AlCoNb (No. 62), (001) slab, 10.9 Å film; DFT (r2SCAN); workfunction 4.0 eV